First-principles data

BeCN₂, (100) film, film thickness ~9 Å, plane indexed on the ordered lattice by DFT-HSE06 -> electron affinity (EA) 1.63 eV
monoclinic ordered Mg₀.₂₅Zn₀.₇₅O(010) slab (space group P2₁/m), t_film = 6.0 Å by DFT (LDA) -> electron affinity (EA) 4.36 eV
rhombohedral CsLaTe₂(112̄0) slab (space group R3̄m), t_film = 11.7 Å by DFT-HSE06 -> electron affinity (EA) 2.44 eV
tetragonal LaTiAlGe₂(100) slab (space group I4̄m2), t_film = 4.1 Å by DFT (LDA) -> electron affinity (EA) 4.41 eV
orthorhombic Bi₂O₃ (bismuth oxide) (space group Pbcn), (010) surface plane, t_film = 7.8 Å by r2SCAN+D4 -> electron affinity (EA) 2.04 eV
trigonal Cd₂HgS₃(112̄0) slab (space group P3m1), t_film = 4.1 Å by DFT-r2SCAN -> electron affinity (EA) 3.94 eV
tetragonal CaTaNO₂(100) slab (space group I4/mcm), t_film = 8.1 Å by HSEsol -> electron affinity (EA) 3.08 eV
orthorhombic HgZn₃STe₃(010) slab (space group Amm2), t_film = 12.7 Å by DFT-r2SCAN -> electron affinity (EA) 4.86 eV
rhombohedral ordered In₀.₄Al₀.₆P(112̄0) slab (space group R3m), t_film = 6.0 Å by HSEsol -> electron affinity (EA) 4.75 eV
rhombohedral Sn₂HfSiO₆ (space group R3), sheet, 3-layer slab by optB88-vdW (remark: doubtful) -> electron affinity (EA) 2.41 eV
Mg2SeTe (space group P4/mmm), (110) surface, 14.3 Å film by DFT-r2SCAN -> electron affinity (EA) 3.77 eV
orthorhombic ordered CdS₀.₂Te₀.₈(100) slab (space group Imm2), t_film = 6.7 Å by DFT-PBEsol -> electron affinity (EA) 3.82 eV